Computed values

| crystal | system | functional | remark | enthalpy at 298 K with respect to the infinitely separated reactants [kJ mol⁻¹] |
|---|---|---|---|---|
| the product complex of the gas-phase ligand exchange Sn(N(CH3)2)4 + AlH3 → SnH(N(CH3)2)3 + AlH2(N(CH3)2) | singlet | r²SCAN-D4//ωB97X-D3(BJ) | not checked against measurements | -247.8 |
| intermediate of the gas-phase ligand exchange Ti(N(CH3)2)2Cl2 + AlH3 → TiH(N(CH3)2)Cl2 + AlH2(N(CH3)2) | in the singlet state, with the new bonds and those yet to be cleaved | PW6B95-D3(BJ)//ωB97X-D3(BJ) | not checked against measurements | -135.6 |
| entrance complex for the Ga(CH2)(CH3)2 + HCl abstraction channel of the gas-phase Cl + Ga(CH3)3 reaction | in the doublet electronic state | PW6B95-D3(BJ)//ωB97X-D3(BJ) | not checked against measurements | -170.2 |
| intermediate of the gas-phase reaction Al(CH3CH(CH3)O)(CH3)2 + cyclo[OSiH2OSiH2OSiH2] → Al(OSiH2OSiH2OSiH2OCH(CH3)2)(CH3)2 | singlet, with both the old and the new bonds; second reactant: a molecular model of a siloxane ring of three Si; surface modeled: silica | PW6B95-D3(BJ)//ωB97X-D3(BJ) | not checked against measurements | -98.2 |
| reactant complex of the gas-phase reaction HF + Si(NH2)3 → H + SiF(NH2)3 | doublet; second reactant: a molecular model of a K centre, which is a threefold Si with an unpaired electron; surface modeled: silicon nitride | PW6B95-D3(BJ)//ωB97X-D3(BJ) | not checked against measurements | -44.1 |
| reactant complex of the gas-phase oxidative addition Ir(acac) + HI → IrH(acac)I | singlet; acac: acetylacetonate | PBE0-D3(BJ)//ωB97X-D3(BJ) | not checked against measurements | -124.9 |
| WOCl3···SiH3Cl product complex formed by gas-phase abstraction from WOCl4 by SiH3 | in the doublet electronic state | ωB97M-V//ωB97X-D3(BJ) | not checked against measurements; strong spin-orbit coupling is left out | -228.7 |
| reactant complex of the gas-phase reaction HfCpCl3 + Si(NH2)(OSiH3)3 → Hf(NHSi(OSiH3)3)Cl3 + CpH | singlet; second reactant: a molecular model of an amino group on oxide; surface modeled: silicon oxynitride | PW6B95-D3(BJ)//ωB97X-D3(BJ) | not checked against measurements | -106.7 |